DFT results

Crystal	Space group	Case	Method	Remark	Result
the reaction SiCl3CH3* → SiCl2CH3* + Cl* on Si-terminated TiSi(210) (axes b < c < a)	-	-	harmonic transition-state theory on RPBE//rev-vdW-DF2	the reactant is unbound in this method, so this means little	log10 of the forward rate coefficient in s⁻¹ at 200 °C 6.5; log10 of the forward rate coefficient in s⁻¹ at 300 °C 7.5; log10 of the forward rate coefficient in s⁻¹ at 400 °C 8.2
clean Co(0001)	-	reaction MoO2Cl2 → MoO2Cl* + Cl* at a full inhibitor layer of ethanol (bound by EtOH → C2H5O* + ½ H2; 5.4 per nm²), less one molecule per cell,, 1.47 nm² periodic slab model	r²SCAN+rVV10	not checked against measurements; the reference layer relaxed to a lower form	ΔE<sub>rxn</sub> (separated reactants → adsorbed products) -2.27 eV
otherwise H-covered Si(001)-2×1	-	band of the antisymmetric deformation of SiH3 bonded to Si (mixed with the antisymmetric deformation of SiH3 bonded to Ge; 2 modes per cell) at the reacting site after the step Si2H6(g) → SiH3* + SiH3* (at the two atoms of one dimer (bare Si and bare Ge)), 2.4 nm² cell	r²SCAN+rVV10	the product may have lower forms	contribution of the assigned motion to the band 55 %
elementary step SiCl(CH<sub>3</sub>)<sub>3</sub>* + * → SiCl(CH<sub>3</sub>)<sub>2</sub>* + CH<sub>3</sub>* on Ru(0001)	-	-	RPBE//rev-vdW-DF2	not checked against measurements	reaction energy E<sub>rxn</sub>, non-interacting separate adsorbates -0.49 eV
cubic NiAl (nickel monoaluminide)	Pm-3m, cubic	Mg<sub>Ni</sub>	r²SCAN + defect scattering theory	not checked against measurements	residual resistivity per atomic percent in the dilute limit 3.10 μΩ cm per at.%
non-crystalline Al<sub>2</sub>O<sub>3</sub> with 7.2 surface OH groups per square nanometer	-	reaction [C2H3O2]* + MoO2Br2 → Br* + [C2H3O2]MoO2Br* at a full inhibitor layer of acetic acid (bound by AcOH + OH* → C2H3O2* + H2O; 5.4 per nm²), 1.11 nm² periodic slab model	optB88-vdW//r²SCAN+rVV10	not checked against measurements; from a constrained structure, not a true saddle; one patch of a glass that a learned potential made; the reference layer relaxed to a lower form; the slab has a lower form	transition-state energy relative to the separated reactants 0.43 eV; activation barrier from the adsorbed state 1.33 eV
SiH2(NEt2)2 adsorbed on bare anatase TiO2(101)	-	coverage 0.52 per nm², reacted: its Si on 1 O, rearranged, and in the adsorbate 1 Si-H bond opened and 1 N-H bond formed	r²SCAN+rVV10	not checked against measurements; electrons probably enter the slab's conduction band, so it's sensitive to the cell and method; other products may be lower	reaction energy for chemisorption from the gas, with reaction at the surface (negative = exothermic) -2.14 eV
the gas-phase reaction SiF3(O2CH) → SiHF3 + CO2	-	-	ωB97M(2)//PBE0-D3(BJ)	not checked against measurements	reaction enthalpy at 298 K 57.6 kJ mol⁻¹
(CH<sub>3</sub>)<sub>3</sub>CNH* → (CH<sub>3</sub>)<sub>3</sub>CN* + H* on the Si-terminated Mo<sub>3</sub>Si(110) surface	-	-	RPBE//rev-vdW-DF2	-	reaction barrier measured from the adsorbed reactant 1.36 eV
aq. reaction producing SiF(GeH<sub>3</sub>)<sub>2</sub>(OSiH<sub>3</sub>) + GeH<sub>4</sub> from HF + Si(GeH<sub>3</sub>)<sub>3</sub>(OSiH<sub>3</sub>)	-	solutes in molecular (undissociated) form, 1 M in pure water, implicit solvation only	LC-ωPBE-D3(BJ)/SMD//B3LYP-D4	checked against only a few measurements; the continuum hydrates HF too weakly	Δ<sub>r</sub>G(25 °C) -107.1 kJ mol⁻¹
gas-phase dissociation Te(OH)(OMe)⁻ → Te(OMe)⁻ + OH	-	-	ωB97M-V//ωB97X-D3(BJ)	not checked against measurements	ΔE<sub>diss</sub>(0 K) 2.04 eV
methylated a-SiO<sub>2</sub> representing SiOCH, with surface densities of 2.8 nm⁻² for Si-CH<sub>3</sub> and 1.4 nm⁻² for OH	-	reaction O-H* + Ru(C6H6)(chd) → O-Ru(C6H6)(chd·H)* (Ru(C6H6)(chd) = (benzene)(1,3-cyclohexadiene)ruthenium) at a full inhibitor layer of acetic acid (bound by AcOH + OH* → C2H3O2* + H2O; 0.7 per nm²), 1.45 nm² periodic slab model	r²SCAN+rVV10	not checked against measurements; one patch of a glass that a learned potential made; the slab may have a lower form	ΔE<sub>rxn</sub> (separated reactants → adsorbed products) 0.65 eV
amorphous oxide with a metal composition of In:Ga:Zn = 1:1:2	-	O atom (bonded to 1 In and 3 Zn; 2.66 Å from the defect) at an O vacancy holding one H (charge +1; as H on metal; the missing O was bonded to 2 In and 2 Zn; nearest metals In at 1.9 Å, Zn at 2.5 Å, In at 2.6 Å, Zn at 3.0 Å and Zn at 3.4 Å)	DFT (r2SCAN)	such values missed their lab check; a learned potential made the glass	¹⁷O C_Q 2.65 MHz; electric field gradient asymmetry parameter 0.41
parallel bilayer of WSi2N4 on MoSi2N4 in AbBcBbA AbBcBbA stacking	-	sites labeled bottom to top, uppercase for anions and lowercase for cations, strained to the same lattice parameter	rev-vdW-DF2	not checked against measurements	electrostatic potential difference (vacuum above minus vacuum below) 1.2 mV
beta-trisilicon tetranitride	-	Hf<sub>Si</sub>, charge -1, spin 1/2, about Cs symmetry, nucleus: Si with 4 N at 1.67 to 1.74 Å, 3.24 Å from the atom with the most spin	DD-PBE0 on HSE06 geometries	-	spin-up minus spin-down electron count in the atom's Voronoi cell 0.003 electrons
the aqueous cleavage of the Ge-Si bond of Ge(OH)2F-SiH3 (a cluster model of SiGe) by HF	-	3 further explicit waters, etchant at 1 mol/L, associative path	r²SCAN-D4/SMD//B3LYP-D4	this method missed its lab check; ωB97M-V's barriers for Ge and SiGe are far above those from measured etch rates	ΔG‡ at 25 °C (maximum rise in G from the reactants or any prior minimum) 164.2 kJ mol⁻¹; common logarithm of the transition-state theory (TST) rate per bond per second in 1 molar etchant at 25 °C -16.0